Simulation summary

Q: What does r2SCAN on HSE06 geometries give for a pair made of a titanium dopant on a silicon site and an oxygen dopant on a carbon site (Ti_Si–O_C) in 4H-silicon carbide (4H polytype, charge -1, spin 1/2, on the hexagonal site of C and the quasi-cubic site of Si, about Cs symmetry, nucleus: O with 2 Si at 1.68 Å and 1 Ti at 2.04 Å, part of the defect, 2.04 Å from the atom with the most spin)?
A: The net spin on the atom (in its Voronoi cell) is 0.001 electrons.

Q: What does DD-PBE0 on HSE06 geometries give for Sn on Hf's site next to Ti on Hf's site in monoclinic HfO2 (P21/c) (charge +1, spin 1/2, about C1 symmetry, nucleus: Ti with 7 O at 1.89 to 2.24 Å, part of the defect, 2.06 Å from the atom with the most spin)?
A: The net spin on the atom (in its Voronoi cell) is -0.035 electrons.